First-principles data

We ran r²SCAN+U on Cr4WF12 (I4/mmm, no. 139) and found that its net magnetization is 1.06 μB per atom. We ran r²SCAN on MgCo2Sn2 (Pmmn, no. 59) and found that its net magnetization is 0.00 μB per atom.